{"formula": "Al3BAs4", "sg": "P-43m, cubic", "xc": "PET-OMAD-S (machine-learned potential)", "longitudinal speed of sound in a polycrystal [km/s]": 5.801, "transverse speed of sound in a polycrystal [km/s]": 3.263, "elastic Debye temperature [K]": 395.6}